Compound	Space group	Method	V/N [Å³/atom]
tetragonal Ag₂YbSi₂	I4/mmm	r2SCAN	18.5
monoclinic Hg₂Zn₂STe₃	Cm	PBEsol	28.8